DFT results

α-cristobalite SiO2(101) with 4.9 Q³ silanols/nm², C atom (in C13H17Hf; bonded to H, 2 C and Hf; one of 8 alike) of the adsorbed product of the step O-H* + Hf(MeCp)2Me(OMe) → O-Hf(MeCp)2Me* + MeOH, surface coverage 0.61 nm⁻²
functional: HSE06 ΔSCF on r²SCAN+rVV10 geometries
remark: its lab check passed, but had no case like this; the product may have lower forms
E_B(C 1s) (adsorbate-free surface E_vac = 0, calibrated to one experimental line): 290.10 eV

Ru(0001), with a quarter layer of O in hcp hollows (2×2), C atom (bonded to H, C and N; C-C 1.36 Å, C-N 1.37 Å) of intact adsorbed imidazole, coverage 0.99 per nm²
functional: PBEsol ΔSCF on r²SCAN+rVV10 geometries
remark: its lab check passed, but had no case like this; the hole is probably overscreened in this small cell
C 1s BE (vs. E_F, one-point calibration to experiment): 285.82 eV